Computed values

Mo4 O3 Zr9 (space group P6₃/mmc, #194), substitutional Ta on the Zr site (14-fold site), sublattice concentration 1/18 by BEEF-vdW → N(E) within ~0.4 eV of E_F 0.717 states/eV per atom
Ni1 Se6 V2 (space group C2/m, #12) by HSE12s → N(E) within ~0.4 eV of E_F 0.153 states/eV per atom
TiTaW2 (space group P4mm), neutral Ti vacancy, 32-atom cell by HSE → N(E) within ~0.4 eV of E_F 0.814 states/eV per atom
Co1 O6 Ra1 Te1 (space group P312, #149), neutral Ra interstitial, supercell of 27 atoms by r²SCAN → N(E) within ~0.4 eV of E_F 0.287 states/eV per atom, spin polarisation near the Fermi level -60.09 %, total magnetic moment per cell 1 μ_B, maximum site-projected spin moment 0.249 μ_B
antiperovskite Ni₃ZnC, substitutional B on the C site, sublattice concentration 1/8 by DFT-LDA → N(E) within ~0.4 eV of E_F 0.692 states/eV per atom
Fe1 Mn3 Ti4 (space group P4/mmm, #123), substitutional Zr on the Ti site (next to 8 Mn), sublattice concentration 1/16 by GGA-PBEsol → N(E) within ~0.4 eV of E_F 0.995 states/eV per atom, spin polarisation near the Fermi level -30.36 %, total magnetic moment per cell 6.576 μ_B, maximum site-projected spin moment 0.868 μ_B
CaMnIrGe2 (space group I-4m2) by DFT-LDA → N(E) within ~0.4 eV of E_F 0.557 states/eV per atom, spin polarisation near the Fermi level -35.07 %, maximum site-projected spin moment 2.459 μ_B
Fe2 Ta5 Ti1 (space group P4̄m2, #115) by r²SCAN → N(E) within ~0.4 eV of E_F 0.825 states/eV per atom